{"formula": "Mg8Si3GeO16", "sg": "Pm", "xc": "HSE06", "remark": "doubtful: it includes the strain energy of another functional's geometry", "Mg2SiO4–Mg2GeO4 mixing energy (Pnma endmembers as reference) [meV per atom]": 2.457}